Calculated properties

We ran DFT-HSE06 on a (100)-oriented surface of Fe1 Ni2 Rh1 [I4/mmm] (3.6 Å film) and found that its mean density of states in a window of roughly ±0.2 eV centred on EF is 0.339 states/eV per atom, its near-EF spin polarization is -35.66 % and its maximum local spin moment is 3.503 Bohr magnetons. We ran DFT-r2SCAN on a (100)-oriented surface of Ag2 Au1 [Immm] (5.7 Å film) (remark: doubtful) and found that its mean density of states in a window of roughly ±0.2 eV centred on EF is 0.346 states/eV per atom. When a (100)-oriented surface of Ga2 Mo2 Ti1 [P4/mbm] (6.7 Å film) is calculated with r2SCAN+SOC, the mean density of states in a window of roughly ±0.2 eV centred on EF is 0.811 states/eV per atom. We ran DFT-PBEsol on Fe1 Pd8 [I4/mmm] and found that its mean density of states in a window of roughly ±0.2 eV centred on EF is 1.027 states/eV per atom, its near-EF spin polarization is -21.08 %, its G_VRH is 71.16 GPa, its isotropic Young's modulus in the Voigt–Reuss–Hill (VRH) scheme is 191.1 GPa, its C11 is 320.1 GPa and its C12 is 113.5 GPa. We ran v2-sregTM on a (001)-oriented surface of Ir2 Y5 [C2/c] (10.6 Å film) and found that its mean density of states in a window of roughly ±0.2 eV centred on EF is 1.040 states/eV per atom. When a (100) thin film of Fe1 Ni1 Pt1 (about 8 Å thick (on the ordered crystal's own axes)) is calculated with DFT-PBEsol, the mean density of states in a window of roughly ±0.2 eV centred on EF is 0.989 states/eV per atom, the near-EF spin polarization is -63.28 % and the maximum local spin moment is 3.031 Bohr magnetons. We ran DFT-HSE06 on a (100)-oriented surface of Rh2 Ti2 Y1 [I4/mmm] (8.4 Å film) and found that its mean density of states in a window of roughly ±0.2 eV centred on EF is 0.919 states/eV per atom. When a (010)-oriented surface of Ag1 Al5 Co2 Cu2 [Cm] (8.0 Å film) is calculated with HSE12s, the mean density of states in a window of roughly ±0.2 eV centred on EF is 0.288 states/eV per atom. We ran DFT-PBEsol on a (11-20)-oriented surface of Ba1 Ge2 Ni1 [R-3m] (8.1 Å film) and found that its mean density of states in a window of roughly ±0.2 eV centred on EF is 0.674 states/eV per atom. When the (100) surface of SrScSn [P4/nmm] (4.8 Å film) is calculated with DFT (LDA), the mean density of states in a window of roughly ±0.2 eV centred on EF is 1.818 states/eV per atom. We ran DFT-r2SCAN on Ag1 Cu1 Sr1 [P-6m2] and found that its mean density of states in a window of roughly ±0.2 eV centred on EF is 0.357 states/eV per atom and its ⟨vF⟩ is 7.739 10⁵ m/s. We ran DFT-HSE06 on a (100)-oriented surface of F2 O2 Rb1 [C2/m] (6.7 Å film) and found that its mean density of states in a window of roughly ±0.2 eV centred on EF is 0.167 states/eV per atom. When a (100)-oriented surface of Ga1 Ir2 Ti1 [I4/mmm] (8.1 Å film) is calculated with r2SCAN+SOC (remark: doubtful), the mean density of states in a window of roughly ±0.2 eV centred on EF is 0.656 states/eV per atom. We ran DFT-HSE06 on a (110) thin film of Ga1 Ir2 W1 (about 10 Å thick, with Sn for the outermost Ga) and found that its mean density of states in a window of roughly ±0.2 eV centred on EF is 0.448 states/eV per atom. When a (100)-oriented surface of Sc1 Te1 Zr1 [P4/nmm] (12.2 Å film) is calculated with r2SCAN+SOC, the mean density of states in a window of roughly ±0.2 eV centred on EF is 0.774 states/eV per atom. We ran DFT-PBEsol on Co1 Fe2 Mn2 [R-3m] and found that its mean density of states in a window of roughly ±0.2 eV centred on EF is 1.491 states/eV per atom, its G_VRH is 168.9 GPa, its isotropic Young's modulus in the Voigt–Reuss–Hill (VRH) scheme is 428.3 GPa, its C11 is 583.2 GPa, its C12 is 196.1 GPa and its C13 is 146.7 GPa. When a (100)-oriented surface of Hf8 Sn1 [I4/mmm] (9.5 Å film) is calculated with vdW-DF-C09, the mean density of states in a window of roughly ±0.2 eV centred on EF is 1.153 states/eV per atom. When Cu1 Pt1 Zr4 [I422] is calculated with DFT-r2SCAN, the mean density of states in a window of roughly ±0.2 eV centred on EF is 0.984 states/eV per atom. When the (110) surface of Y4NbN5 [I4] (10.6 Å film) is calculated with DFT-PBEsol, the mean density of states in a window of roughly ±0.2 eV centred on EF is 0.333 states/eV per atom. When a (100) thin film of Sc3 Se1 Si1 (about 15 Å thick (on the ordered crystal's own axes), with Y for the outermost Sc) is calculated with DFT-PBEsol, the mean density of states in a window of roughly ±0.2 eV centred on EF is 1.223 states/eV per atom. When a (100)-oriented surface of Ge1 In1 Mg2 Sr1 [I4mm] (6.8 Å film) is calculated with MVS, the mean density of states in a window of roughly ±0.2 eV centred on EF is 0.394 states/eV per atom. When the (10-10) surface of Ti2ZnN [P63/mmc] (7.8 Å film) is calculated with DFT-r2SCAN, the mean density of states in a window of roughly ±0.2 eV centred on EF is 0.778 states/eV per atom. When a (100) thin film of Pd1 Pt1 Zn4 (about 8 Å thick (on the ordered crystal's own axes)) is calculated with DFT-HSE06, the mean density of states in a window of roughly ±0.2 eV centred on EF is 0.259 states/eV per atom. We ran r2SCAN+rVV10 on a (10-10)-oriented surface of As2 Mn1 Sc6 [P-62m] (18.7 Å film) and found that its mean density of states in a window of roughly ±0.2 eV centred on EF is 0.731 states/eV per atom.